Computed values

| formula | symmetry | method | result |
|---|---|---|---|
| cubic Fr₂AuSbCl₆ | Fm-3m | r2SCAN+rVV10 | electrons per atom (filled shells, Au 5d) 9.7; band centre from the valence band top (filled shells, Au 5d) -2.95 eV; electrons per atom (filled shells, Sb 5s) 1.9; band centre from the valence band top (filled shells, Sb 5s) -8.62 eV; electrons per atom (filled shells, Sb 5p) 2.0; electrons per atom (filled shells, Cl 3p) 5.5 |
| rhombohedral BaEu₂V₂O₈ | R-3m | r²SCAN | net magnetic moment 1.1 μB per atom |
| orthorhombic C₈H₅NOS₂ | Pna2₁ | HSE06 | calculated least direct gap 3.67 eV; calculated band gap with spin-orbit coupling 3.65 eV |
| triclinic Cs₃Am₂Cl₈ | P-1 | r2SCAN+rVV10 | calculated band gap 0.0 eV |
| tetragonal TlGaNpBr₆ | P4₂nm | r2SCAN+U | nearest neighbours (Np–Br) 2.76 Å; nearest neighbours (Ga–Br) 2.92 Å; nearest neighbours (Tl–Br) 3.26 Å |
| trigonal Ba₃Cu₂RuO₉ | P-3m1 | r²SCAN | site moments (Ru) 0.90 μB |
| Sc4InGa3 | Pmm2 | r²SCAN | mean Bader charge (Sc) 1.49 e; mean Bader charge (In) -1.47 e; mean Bader charge (Ga) -1.50 e |
| monoclinic Cd₂Sb₃Br | C2/c | r2SCAN+rVV10 | field gradient Vzz (Cd) -13.0 ×10²¹ V/m²; field gradient's asymmetry (Cd) 0.35; field gradient Vzz (Br) -16.5 ×10²¹ V/m²; field gradient's asymmetry (Br) 0.12; quadrupole coupling size (Br) 123 MHz; highest NQR line (Br) 61.7 MHz |